First-principles data

[HSE06 ΔSCF on r2SCAN+rVV10 geometries] hydroxylated α-Al2O3(0001), with 15.3 bridging OH per nm², surface O atom (bonded to 2 Al, and to Zr of the adsorbate; level with the adsorbate-free surface's top heavy atom; one of 2 alike) beside the adsorbed product of the step O-H* + O-ZrCl3* → (O)2ZrCl2* + HCl (earlier: ZrCl4 binds at O-H and loses Cl as HCl), coverage 0.73 per nm² (remark: its lab check passed, but had no case like this; the product may have lower forms): O 1s XPS peak position on a binding-energy scale zeroed at the adsorbate-free surface's vacuum level and calibrated with one measured line = 534.10 eV, ΔEB(O 1s) relative to the substrate line = -0.06 eV